Q: What does r2SCAN give for Cu2ZnSiSe2S2 [Fmm2]?
A: The powder SHG coefficient is 12.3 pm/V, the maximum second-order NLO coefficient d for co-polarized fundamental and SH waves is 21.3 pm/V and the Miller coefficient is 0.045 pm/V.

Task: estimate the r2SCAN result for BaSiO3 [P212121].
Answer: powder SHG coefficient 0.18 pm/V, maximum second-order NLO coefficient d for co-polarized fundamental and SH waves 0.24 pm/V and Miller coefficient 0.028 pm/V

Q: What does r2SCAN give for cubic Ag3(SO4)F [P-43m, no. 215]?
A: The powder SHG coefficient is 0.39 pm/V, the maximum second-order NLO coefficient d for co-polarized fundamental and SH waves is 0.53 pm/V, the optical refractive index is 1.851 and the Miller coefficient is 0.027 pm/V.

Task: estimate the r2SCAN result for rhombohedral MgHgSeS [R3m, no. 160].
Answer: powder SHG coefficient 45.4 pm/V, maximum second-order NLO coefficient d for co-polarized fundamental and SH waves 59.2 pm/V and Miller coefficient 0.259 pm/V

Task: estimate the r2SCAN result for α-Na2S2 [P-62m].
Answer: powder SHG coefficient 0.21 pm/V, maximum second-order NLO coefficient d for co-polarized fundamental and SH waves 0.30 pm/V and Miller coefficient 0.013 pm/V

Task: estimate the r2SCAN result for orthorhombic Na3LiP2O7 [C2221, no. 20].
Answer: powder SHG coefficient 0.09 pm/V, maximum second-order NLO coefficient d for co-polarized fundamental and SH waves 0.12 pm/V and Miller coefficient 0.038 pm/V

Q: What does r2SCAN give for monoclinic Ba3SrMg4F16 [Cm, no. 8]?
A: The powder SHG coefficient is 0.05 pm/V, the maximum second-order NLO coefficient d for co-polarized fundamental and SH waves is 0.08 pm/V and the Miller coefficient is 0.028 pm/V.

Task: estimate the r2SCAN result for orthorhombic Mg2SnGeN4 [Pmn21, no. 31].
Answer: powder SHG coefficient 0.92 pm/V, maximum second-order NLO coefficient d for co-polarized fundamental and SH waves 1.41 pm/V and Miller coefficient 0.013 pm/V

Q: What does r2SCAN give for monoclinic Ru2SeS3 [P21, no. 4]?
A: The powder SHG coefficient is 7.10 pm/V, the maximum second-order NLO coefficient d for co-polarized fundamental and SH waves is 12.0 pm/V and the Miller coefficient is 0.003 pm/V.

Task: estimate the r2SCAN result for tetragonal Ca4Al6CrO16 [I-4, no. 82].
Answer: powder SHG coefficient 0.80 pm/V, maximum second-order NLO coefficient d for co-polarized fundamental and SH waves 1.09 pm/V and Miller coefficient 0.175 pm/V

Task: estimate the r2SCAN result for orthorhombic AgNO2 [Imm2, no. 44].
Answer: powder SHG coefficient 12.8 pm/V, maximum second-order NLO coefficient d for co-polarized fundamental and SH waves 21.7 pm/V and Miller coefficient 0.410 pm/V

Task: estimate the r2SCAN result for MgZnO2 [I-42d].
Answer: powder SHG coefficient 2.55 pm/V, maximum second-order NLO coefficient d for co-polarized fundamental and SH waves 3.48 pm/V and Miller coefficient 0.179 pm/V

Task: estimate the r2SCAN result for monoclinic Ag2In2SiS6 [Cc, no. 9].
Answer: powder SHG coefficient 6.73 pm/V, maximum second-order NLO coefficient d for co-polarized fundamental and SH waves 8.95 pm/V and Miller coefficient 0.059 pm/V

Task: estimate the r2SCAN result for trigonal LaPtSbO6 [P312, no. 149].
Answer: powder SHG coefficient 2.79 pm/V, maximum second-order NLO coefficient d for co-polarized fundamental and SH waves 4.04 pm/V and Miller coefficient 0.064 pm/V

Task: estimate the r2SCAN result for monoclinic AgAlP2Se6 [C2, no. 5].
Answer: powder SHG coefficient 52.8 pm/V, maximum second-order NLO coefficient d for co-polarized fundamental and SH waves 77.7 pm/V and Miller coefficient 0.174 pm/V

Q: What does r2SCAN give for ZnBeS2 [P-4m2]?
A: The powder SHG coefficient is 4.22 pm/V, the maximum second-order NLO coefficient d for co-polarized fundamental and SH waves is 5.77 pm/V and the Miller coefficient is 0.057 pm/V.

Task: estimate the r2SCAN result for tetragonal AlVO4 [I-4, no. 82].
Answer: powder SHG coefficient 2.39 pm/V, maximum second-order NLO coefficient d for co-polarized fundamental and SH waves 3.27 pm/V and Miller coefficient 0.748 pm/V

Task: estimate the r2SCAN result for BaSr3Ca2Mo2O12 [R3m].
Answer: powder SHG coefficient 1.00 pm/V, maximum second-order NLO coefficient d for co-polarized fundamental and SH waves 2.34 pm/V and Miller coefficient 0.027 pm/V

Q: What does r2SCAN give for Ag3VS4 [P-43m]?
A: The powder SHG coefficient is 1.91 pm/V, the maximum second-order NLO coefficient d for co-polarized fundamental and SH waves is 2.61 pm/V, the optical refractive index is 2.34 and the Miller coefficient is 0.021 pm/V.

Task: estimate the r2SCAN result for RuIn3 [P42/mnm].
Answer: powder SHG coefficient 0.00 pm/V and maximum second-order NLO coefficient d for co-polarized fundamental and SH waves 0.00 pm/V

Task: estimate the r2SCAN result for tetragonal BaSrW2O8 [I-4m2, no. 119].
Answer: powder SHG coefficient 0.07 pm/V, maximum second-order NLO coefficient d for co-polarized fundamental and SH waves 0.10 pm/V and Miller coefficient 0.010 pm/V

Task: estimate the r2SCAN result for trigonal MgZnSnF6 [P312, no. 149].
Answer: powder SHG coefficient 0.06 pm/V, maximum second-order NLO coefficient d for co-polarized fundamental and SH waves 0.09 pm/V and Miller coefficient 0.014 pm/V

Task: estimate the r2SCAN result for tilasite (CaMg(AsO4)F).
Answer: powder SHG coefficient 0.00 pm/V and maximum second-order NLO coefficient d for co-polarized fundamental and SH waves 0.00 pm/V

Task: estimate the r2SCAN result for HgZn2Se3 [Cc].
Answer: powder SHG coefficient 49.9 pm/V, maximum second-order NLO coefficient d for co-polarized fundamental and SH waves 70.4 pm/V and Miller coefficient 0.159 pm/V

Q: What does r2SCAN give for monoclinic Zn2Sn2AsP3 [C2, no. 5]?
A: The powder SHG coefficient is 89.5 pm/V, the maximum second-order NLO coefficient d for co-polarized fundamental and SH waves is 131 pm/V and the Miller coefficient is 0.085 pm/V.

Q: What does r2SCAN give for rhombohedral Ga3O3(PO4) [R3m, no. 160]?
A: The powder SHG coefficient is 0.26 pm/V, the maximum second-order NLO coefficient d for co-polarized fundamental and SH waves is 0.34 pm/V and the Miller coefficient is 0.024 pm/V.

Task: estimate the r2SCAN result for Bi10Mo3O24 [C2].
Answer: powder SHG coefficient 1.31 pm/V, maximum second-order NLO coefficient d for co-polarized fundamental and SH waves 2.35 pm/V and Miller coefficient 0.018 pm/V

Task: estimate the r2SCAN result for SnH5C2PO3 [Cc].
Answer: powder SHG coefficient 0.99 pm/V, maximum second-order NLO coefficient d for co-polarized fundamental and SH waves 1.77 pm/V and Miller coefficient 0.131 pm/V

Task: estimate the r2SCAN result for Sr2ScAlS5 [Cmc21].
Answer: powder SHG coefficient 3.09 pm/V, maximum second-order NLO coefficient d for co-polarized fundamental and SH waves 4.60 pm/V and Miller coefficient 0.045 pm/V

Q: What does r2SCAN give for sulvanite-type Cu3VTe4 [P-43m]?
A: The powder SHG coefficient is 26.0 pm/V, the maximum second-order NLO coefficient d for co-polarized fundamental and SH waves is 35.5 pm/V, the optical refractive index is 3.266 and the Miller coefficient is 0.029 pm/V.

Q: What does r2SCAN give for rhombohedral CaGa2O(BO3)2 [R32, no. 155]?
A: The powder SHG coefficient is 1.27 pm/V, the maximum second-order NLO coefficient d for co-polarized fundamental and SH waves is 1.85 pm/V and the Miller coefficient is 0.322 pm/V.

Task: estimate the r2SCAN result for orthorhombic RbVO2(SO4) [P212121, no. 19].
Answer: powder SHG coefficient 0.50 pm/V, maximum second-order NLO coefficient d for co-polarized fundamental and SH waves 0.69 pm/V and Miller coefficient 0.054 pm/V